DFT results

compound, symmetry, theory, second-order elastic constant C44 [GPa], second-order elastic constant C55 [GPa], second-order elastic constant C66 [GPa]
EuIr₂B₂, Fddd, DFT (r2SCAN), 69.2, 99.1, 85.9